Calculated properties

At the DFT (PBEsol) level, orthorhombic Mn3Ru3In2C2 [No. 47] (remark: not the ground state; doubtful) shows a density of states N(E) averaged over approximately EF ± 0.2 eV of 0.681 states/eV per atom.
At the PET-OMat-S (machine-learned potential) level, cubic FeCoZnSi [No. 216] shows a V/N of 12 Å³/atom.
According to DFT (PBEsol), Ta3Nb3Sn2 [Pmm2] (+2% uniaxial strain along [100], other dimensions held) has a mean nearest-neighbour distance of 2.698 Å, a minimum distance from Nb to its nearest neighbors of 2.586 Å and a longest Nb–X distance (X = first-shell neighbor) of 3.273 Å.
According to PET-OMat-S (machine-learned potential), In2GaP3 [P3m1] has a bulk modulus of 62 GPa.
At the SevenNet-l3i5 (machine-learned potential) level, rhombohedral ordered Mg0.5Zn0.5O [No. 166] shows a bulk modulus of 161 GPa.
According to DFT (PBEsol), tetragonal Li4BaN2 [No. 141] (-0.5% biaxial strain in the (110) plane) has an average electron effective mass of 0.29 m0.
According to DFT (PBEsol), cubic ordered Ba0.5Sr0.5HfO3 [No. 225] (+1.6% biaxial strain in the (110) plane, other dimensions held) (remark: doubtful) has a strain energy Es of 8.506 meV per atom.
At the DFT (PBEsol) level, trigonal HfPb5C3Ge3 [No. 156] (at 4 GPa) shows a V/N of 21 Å³/atom.